When Au₂NiPd₃ (No. 123) (nonmagnetic calculation) is calculated with LDA (remark: doubtful: it includes the strain energy of another functional's geometry), the relative energy E_rel (FM-initialized state taken as zero) is 62.10 meV per Ni atom.
We ran BEEF-vdW on Ni₉Pt (No. 187) (nonmagnetic calculation) (remark: doubtful: it includes the strain energy of another functional's geometry) and found that its relative energy E_rel (FM-initialized state taken as zero) is 70.02 meV per Ni atom.